DFT results

## monoclinic hafnium oxide, (Sn_Hf + Ta_Hf) complex, charge 0, spin 1/2, about C1 symmetry, nucleus: Sn with 7 O at 2.05 to 2.44 Å, part of the defect and with the most spin
PBEsol on HSE06 geometries results
remark: this charge is never the stable one
net spin on the atom (in its Voronoi cell): 0.320 electrons